Calculated properties

Calculations on a Si atom (in C4H12NSi; bonded to 2 H and N, and to O of the surface) of the adsorbed product of the step O-H* + SiH2(NHtBu)2 → O-SiH2(NHtBu)* + tBuNH2 on hydroxylated α-Al2O3(0001) termination with 15.3 μ-OH/nm² (coverage 0.73 per nm²) with r2SCAN+rVV10 (remark: the product may have lower forms) yield a Si-H bond length (min) of 1.48 Å, a longest Si–H bond of 1.49 Å, a r(Si-N) of 1.73 Å, a r(Si_ads–O_surf) of 1.63 Å and a vertical offset Δz from the highest non-H atom of the pre-adsorption surface of 1.7 Å.
Calculations on the F dopant at the O site of amorphous Ga-Zn-O with cation ratio Ga:Zn = 1:1 (at an O site originally bonded to Ga at 1.83 Å, Zn at 1.97 Å, Zn at 2.07 Å, Zn at 2.31 Å, Fermi level at the conduction band minimum, against ½F2 and ½O2) with HISS (remark: a learned potential made the glass; not checked against measurements; one site in one model) yield an E_form, charge state +1 of 0.11 eV and an E_form, charge state -1 of 0.44 eV.
Calculations on the reaction O-H* + MoCp2H2 → O-MoH(C5H5)2* + H2 (MoCp2H2 = bis(cyclopentadienyl)dihydridomolybdenum) on hydroxylated m-ZrO2(-111) slab carrying 4.5 bridging OH per nm² (1.33 nm² cell) with r2SCAN+rVV10 yield a net Bader charge of the reacting O atom at the TS of -1.26 e and a net Bader charge of the reacting Mo atom at the TS of 1.48 e.
With RPBE + Boltzmann transport with electron-phonon scattering, we obtain for alpha-BiLi (remark: the same calculation in r2SCAN missed its lab check on Hall coefficients for a constant mean free path; so anisotropic that a polycrystal's value can lie far from the mean) a weak-field ordinary Hall coefficient at 295 K with the magnetic field along the a axis of 1.67 ×10⁻¹⁰ m³/C, a low-field ordinary Hall coefficient RH at 295 K for B ∥ c of 0.538 ×10⁻¹⁰ m³/C, a 295 K ordinary Hall coeff. (low field, avg. over directions, − for electrons, + for holes) of 1.29 ×10⁻¹⁰ m³/C and a phonon-limited Hall mobility at 295 K from direction-averaged transport coefficients of 10 cm²/(V s).